Computed values

| formula | symmetry | functional | result |
|---|---|---|---|
| MoOBrCl<sub>3</sub> | #1 | r2SCAN+rVV10 | average nearest-neighbor distance for chlorine atoms 2.297 Å |
| Cs2AgCoI4Cl2 | C2/m | hybrid DFT (HSE06) | average nearest-neighbor distance for chlorine atoms 2.264 Å; average nearest-neighbor distance for iodine atoms 2.652 Å |
| MoOI<sub>3</sub>Cl | #8 | rev-vdW-DF2 | average nearest-neighbor distance for chlorine atoms 2.335 Å; average nearest-neighbor distance for iodine atoms 2.722 Å |
| Ge<sub>2</sub>SnCl<sub>8</sub> | #12 | r2SCAN+rVV10 | average nearest-neighbor distance for chlorine atoms 2.423 Å |